amorphous-phase InGaZnO4, O atom (of those within 4 Å) whose 1s level changes most at an O vacancy holding one H (charge +1)
functional: LAK on r2SCAN geometries
remark: such values missed their lab check; a learned potential made the glass; some sites aren't minima in HSE06; some sites include a lasting rearrangement of the glass
size of the quadrupole coupling C_Q of ¹⁷O (mean over the 4 sites where it's bonded to 1 In, 1 Ga and 2 Zn): 1.73 MHz
absolute value of C_Q(¹⁷O), averaged over the 3 sites with 1 In + 3 Zn coordination: 2.29 MHz